an O vacancy with added N near the interface of amorphous SiO2 on β-Ga2O3(-201), 1.0 Å into the β-Ga2O3 from interface 1; TASK (remark: one site in one model; the passivant doesn't stay bonded at the defect; includes a wider rearrangement of the stack; the same calculation in HSE06 missed its lab check); charge transition level (CTL) +5/+4 with the β-Ga2O3 VBM set to zero: 0.15 eV; charge transition level (CTL) +4/-1 with the β-Ga2O3 VBM set to zero: 1.11 eV